Computed values

uncovered (110) face of molybdenum, surface Mo atom (bonded to 10 Mo, and to O and C of the adsorbate; 0.1 Å above the adsorbate-free surface's top heavy atom; one of 3 alike) beside reacted tricarbonyl(2,3-dimethylbutadiene)ruthenium (split into C8H10O2Ru (on Mo) and CO (on Mo)), coverage 0.89 per nm² | r2SCAN+rVV10 (remark: other products may be lower) | smallest bonded Mo–Mo distance: 2.62 Å | d_max(Mo–Mo): 3.42 Å | surface–adsorbate Mo–O bond length: 2.12 Å | surface–adsorbate Mo–C bond length: 2.30 Å